DFT results

## clean Si(111)-2×2 with adatoms, band of the antisymmetric Si-H stretch of SiH2 bonded to two Si (one mode per cell) at the reacting site after the step Si2H6(g) → Si2H5* + H* (at an adatom and the nearest rest atom (bare Si and bare Si)), 1.5 nm² cell
PBEsol results
remark: not checked against measurements; the product may have lower forms; rough, from few k-points
IR intensity per cell summed over both in-plane directions: 120 km/mol

## titanium trialuminide [I4/mmm, #139], diffusion of interstitial N, fastest direction, in the (001) plane, at 1 bar N$_2$, assuming a dilute solution and no compound formation
r²SCAN + harmonic transition-state theory results
remark: not checked against measurements; beyond the dilute limit, so only a formal value
base-10 logarithm of the permeability in atoms per meter per second at 100 °C: 10.7
base-10 logarithm of the permeability in atoms per meter per second at 400 °C: 13.9
base-10 logarithm of the permeability in atoms per meter per second at 800 °C: 15.5